First-principles data

At the LAK on r²SCAN geometries level, Ga-doped ZnO (P63mc, 6.25% of Zn sites substituted, 2.6×10²¹ cm⁻³) (periodic array of neutral dopants, at the undoped r2SCAN lattice, no spin-orbit coupling) (remark: the same calculation in HSE06 missed its lab check) shows an absorption-edge blueshift of the pristine host in the rigid-band approximation (RBA) at equivalent electron doping of 1.965 eV, a rigid-band electron optical effective mass of the undoped host at equal carrier density of 0.579 m_e and a rigid-band unscreened plasma energy of the pristine host at equal electron density of 2.51 eV.
At the HSE06 on r²SCAN geometries level, W-doped SnO2 (P42/mnm, 6.25% of Sn sites substituted, 1.7×10²¹ cm⁻³) (periodic array of neutral dopants, at the undoped r2SCAN lattice, no spin-orbit coupling) (remark: this method missed its lab check; dopant states pin the Fermi level, so the carrier count is an estimate) shows an absorption-edge blueshift of the pristine host in the rigid-band approximation (RBA) at equivalent electron doping of 0.771 eV, a rigid-band electron optical effective mass of the undoped host at equal carrier density of 0.304 m_e and a rigid-band unscreened plasma energy of the pristine host at equal electron density of 1.25 eV.
According to DFT (r2SCAN), β-phase Ga2O3 (C2/m) doped on Ga sites to Hf/(Hf + Ga) = 2.5 at.% (9.5×10²⁰ Hf atoms/cm³) (periodic array of neutral dopants, site beside 6 O, at the undoped r2SCAN lattice, no spin-orbit coupling) (remark: the same calculation in HSE06 missed its lab check) has an absorption-edge blueshift of the pristine host in the rigid-band approximation (RBA) at equivalent electron doping of 1.048 eV, a rigid-band electron optical effective mass of the undoped host at equal carrier density of 0.426 m_e and a rigid-band unscreened plasma energy of the pristine host at equal electron density of 1.76 eV.
According to HSE06 on r²SCAN geometries, gallium-doped germanium (Fd-3m) with a substitutional dopant concentration of 6.8×10²⁰ cm⁻³ (1.56 at.%) (periodic array of neutral dopants, at the undoped r2SCAN lattice, no spin-orbit coupling, conduction band edge taken at L) (remark: this method missed its lab check) has an optical gap widening in a charged cell of the undoped host with as many holes and a uniform negative background of 0.588 eV, a conductivity effective mass of the undoped host with an equal hole concentration in jellium of 0.289 m_e and an unscreened plasma energy of the pristine host with as many holes and a uniform compensating background charge of 1.80 eV.